| Crystal | Symmetry | Theory | Result |
|---|---|---|---|
| Sc3Zn7Al2 | R-3m | DFT-r2SCAN | states at the Fermi level 0.62 per eV per atom |
| CdPuF6 | R-3m | r2SCAN+U | electrons per atom (filled shells, Cd 4d) 9.9; band centre from the valence band top (filled shells, Cd 4d) -5.74 eV; electrons per atom (filled shells, Pu 6d) 1.1; band centre from the valence band top (filled shells, Pu 6d) -3.49 eV; electrons per atom (filled shells, Pu 5f) 4.6; band centre from the valence band top (filled shells, Pu 5f) -1.23 eV |
| Tl3InCr2Se6 | C2/m | r2SCAN+rVV10 | electrons per atom (filled shells, Cr 3d) 4.7; band centre from the Fermi level (filled shells, Cr 3d) -2.62 eV; electrons per atom (filled shells, Se 4p) 4.6; band centre from the Fermi level (filled shells, Se 4p) -3.12 eV |
| Na3Ba2SrBiSb2 | Amm2 | r2SCAN+rVV10 | hole mass (along a) 0.24 m_e; hole mass (along c) 1.3 m_e; hole mass (along b) 1.5 m_e |
| SrMg | Pm-3m | DFT-r2SCAN | formation energy 0.0 eV per atom |
| Ca2CoCuN | P4/mmm | DFT-r2SCAN | states at the Fermi level 0.41 per eV per atom |
| Li2ZnPdF8 | Cmmm | DFT-r2SCAN | electron density of states mass 14 m_e; effective density of conduction states at 300 K 1.3e+21 per cm³; distance to the next conduction band 0.04 eV; hole mass 2.5 m_e; hole density of states mass 5.6 m_e; effective density of valence states at 300 K 3.3e+20 per cm³ |
| Pt3AuBi8 | R-3 | r2SCAN+rVV10 | absorption of a small sphere in water (400 to 700 nm) 11 μm²/μm³; absorption of a small sphere in water (700 to 1350 nm) 3.3 μm²/μm³ |
| TiSeS | P2/m | r2SCAN+rVV10 | interband ε2 (3 eV) 5.2; interband ε2 (5 eV) 8.5 |
| cesium chromium tribromide (CsCrBr3) | C2/c | r2SCAN+U+rVV10 | distance to the next valence band of its spin 1.03 eV |
| C13H16N2O6S | P1 | r2SCAN+rVV10 | distance to the next valence band 0.02 eV |
| Ti2NbB6 | P6/mmm | DFT-r2SCAN | resistivity times mean free path along worst axis 9.95 ×10⁻¹⁶ Ω m² |